[MACE-MPA-0 (machine-learned potential)] In4P2AsSb [P-4m2, tetragonal]: volume = 30 Å³ per atom
[DFT (PBE)] Ga4P2AsSb [R3m, rhombohedral]: volume = 24 Å³ per atom
[SevenNet-l3i5 (machine-learned potential)] Ga4P3N [Cm, monoclinic]: volume = 18 Å³ per atom
[SevenNet-0 (machine-learned potential)] Mg4Se3Te [P3m1, trigonal]: volume = 29 Å³ per atom
[vdW-DF-cx] CoMn6Mo [P-6m2, hexagonal]: volume = 11 Å³ per atom
[DFT (PBE)] NiNbSi [Pnma, orthorhombic]: volume = 14 Å³ per atom
[SevenNet-0 (machine-learned potential)] NiAlLa2O6 [P4/mmm, tetragonal]: volume = 11 Å³ per atom
[PET-OMat-S (machine-learned potential)] Ga2InLuO6 [P-3m1, trigonal], under biaxial strain of -2% in the (0001) plane: volume = 12 Å³ per atom